Computed values

Within r²SCAN+rVV10, one Ar atom in vitreous Y2O3 (at one cell's bottleneck, in a ring of 5 Y and 5 O atoms, centred 1.61 Å from the nearest atom of the undisturbed glass, closest contact Ar to O 2.66 Å, at the transition state) (remark: a learned potential made the glass; bonds of the glass change; one of the path's saddles is unconfirmed, so the barrier may be too low; a lower path may be missing) is found to have a harmonic wavenumber ν̃ of the highest-frequency guest mode in a rigid glass matrix of 260 cm⁻¹ and a rigid-host harmonic frequency ω of guest mode 2 (in descending order of frequency) of 180 cm⁻¹. Within r²SCAN with a full core hole, an O atom (neighbours In at 2.02 Å (which has 5 O), In at 2.03 Å (6 O), Zn at 2.09 Å (5 O); 3.99 Å from the defect) at an O vacancy (charge +2; the missing O was bonded to 4 In; nearest metals In at 2.0 Å, In at 2.6 Å, In at 2.6 Å, In at 2.7 Å and In at 3.6 Å) in amorphous mixed oxide of indium, gallium and zinc in the atomic proportions 4:1:1 (broadened by 1 eV, energy scale aligned to the experimental peak of ZnO) (remark: not checked against measurements; a learned potential made the glass; includes a lasting rearrangement of the glass) is found to have a σ_peak (O K-edge absorption, 1st of 4 peaks) of 0.78 Mb, an O K-edge absorption cross section at the 2nd of 4 peaks of 0.74 Mb, an O K-edge absorption cross section at the 3rd of 4 peaks of 0.69 Mb and an oxygen K-edge X-ray absorption cross section at peak 4 of 4 of 0.41 Mb.